Task: estimate the r²SCAN with the gap of HSE06, with independent particles result for Hf4Ti2RhIr5Bi2Sb4 in P-4m2.
Answer: film's extinction coefficient k at 365 nm 2.46 and film's refractive index n at 365 nm 4.07

Q: What does r²SCAN with the gap of HSE06, with independent particles give for Sr4Ta2O9 in P-3c1?
A: The film's extinction coefficient k at 365 nm is 0.00 and the film's refractive index n at 365 nm is 1.97.

Q: What does r²SCAN, with independent particles give for Nb6SnBi in Pm-3?
A: The film's extinction coefficient k at 365 nm is 3.14 and the film's refractive index n at 365 nm is 2.86.

Q: What does r²SCAN+rVV10 with the gap of HSE06, with independent particles give for 2H-MoTe2 in P63/mmc?
A: The film's extinction coefficient k at 365 nm is 1.87 and the film's refractive index n at 365 nm is 3.68.

Q: What does r²SCAN, with independent particles give for NiAu6 in R-3m?
A: The film's extinction coefficient k at 365 nm is 2.15 and the film's refractive index n at 365 nm is 1.43.

Task: estimate the r²SCAN, with independent particles result for VNiB in Pnma.
Answer: film's extinction coefficient k at 365 nm 2.87 and film's refractive index n at 365 nm 2.53

Task: estimate the r²SCAN+U, with independent particles result for tungsten dioxide in P42/mnm.
Answer: film's extinction coefficient k at 365 nm 0.12 and film's refractive index n at 365 nm 1.99

Q: What does r²SCAN, with independent particles give for W2CuGaAl4 in P42/mcm?
A: The film's extinction coefficient k at 365 nm is 2.79 and the film's refractive index n at 365 nm is 4.13.